compound	space group	theory	theoretical Eg [eV]	measured
anatase titanium dioxide	I4₁/amd, no. 141	PBE	2.10	band gap 3.28 eV (anatase, commercial powder, 9 m2/g)